First-principles data

r2SCAN run on Ti3Pd7 (100) (space group C2/m, no. 12), film thickness 13.7 Å (remark: doubtful: the average over energy may be far from the value at the Fermi level itself, and can even change the other way) finished: density of states within about 0.2 eV of the Fermi level = 0.716 states/eV per atom
LDA run on CuAl5 (110) (space group Pmmm, no. 47), film thickness 11.2 Å (remark: doubtful) finished: density of states within about 0.2 eV of the Fermi level = 0.416 states/eV per atom